Simulation summary

Task: estimate the TASK on r2SCAN geometries result for the F-43m GaAs host with lead incorporated at 1.56% of the gallium lattice positions (3.4×10²⁰ cm⁻³) (periodic charge-neutral doping, pristine r2SCAN lattice constants, SOC not included) (remark: not checked against measurements).
Answer: dopant-induced VB edge shift (host-core reference) 0.005 eV, unfolded spectral weight of the valence band maximum 99 %, Pb character of the VBM 0.7 % and VB edge exchange splitting (minority spin minus majority spin) 0.012 eV

Q: What does HSE06 on r2SCAN geometries give for rutile GeO₂ (P42/mnm) doped with W on 6.25% of the Ge sites (2.2×10²¹ cm⁻³) (neutral-dopant supercell, cell held at the pristine r2SCAN lattice, point symmetry mmm at the site, spin-orbit coupling omitted) (remark: not checked against measurements; another form is close in energy, and other methods may prefer it)?
A: The dopant-induced VB edge shift (host-core reference) is -0.025 eV, the unfolded spectral weight of the valence band maximum is 99 %, the W character of the VBM is 0.1 %, the VB edge exchange splitting (minority spin minus majority spin) is 0.022 eV, the conduction-band shift ΔE_c relative to the undoped crystal, aligned at the host cores is 0.260 eV and the CBM spectral weight is 92 %.

Q: What does HSE06 on r2SCAN geometries give for Pb-doped In₂O₃ (Ia-3, 6.25% of In sites substituted, 1.9×10²¹ cm⁻³) (uncharged dopants in a regular array, each next to 6 oxygen atoms, r2SCAN lattice as before doping, point symmetry 2 at the dopant, SOC ignored) (remark: not checked against measurements; another form is close in energy, and other methods may prefer it; its carriers are neither clearly free nor bound)?
A: The dopant-induced VB edge shift (host-core reference) is -0.030 eV, the unfolded spectral weight of the valence band maximum is 99 % and the Pb character of the VBM is 0.5 %.

Task: estimate the r2SCAN result for In2O3 (Ia-3) with P on 6.25% of the In sites (1.9×10²¹ cm⁻³) (periodic array of neutral dopants, site beside 6 O, at the undoped r2SCAN lattice, site symmetry 2, no spin-orbit coupling) (remark: not checked against measurements; the host is distorted throughout the cell).
Answer: dopant-induced VB edge shift (host-core reference) -0.181 eV, unfolded spectral weight of the valence band maximum 51 %, P character of the VBM 0.1 %, conduction-band shift ΔE_c relative to the undoped crystal, aligned at the host cores -0.247 eV, CBM spectral weight 84 % and proportion of the CBM wavefunction residing on P 1.1 %